Compound, System, Theory, Remark, Result
dissociation of adsorbed MoNF4 into adsorbed MoF4 and N on Mo/N-terminated β-Mo2N(001), -, harmonic transition-state theory on RPBE//rev-vdW-DF2, -, "log10 of the forward rate constant in s⁻¹ at 200 °C -5.3; log10 of the forward rate constant in s⁻¹ at 300 °C -1.9; log10 of the forward rate constant in s⁻¹ at 400 °C 0.4; log10 of the reverse rate constant in s⁻¹ at 300 °C, per site at unit coverages -2.4"
"amorphous SiO2 of ordinary density, built by bond switching", "reaction Si-O + H2O → Si-OH + H-O of one molecule with one Si-O bond, mean over 3 typical bonds", PBE0-D3(BJ) on r2SCAN+rVV10 geometries, the same calculation in r2SCAN+rVV10 missed its lab check on reaction energies; the glass is a bond-switching model; at some sites the attacked bond doesn't fully break, reaction energy relative to the gas-phase molecule and the pristine glass (negative = exothermic) 0.52 eV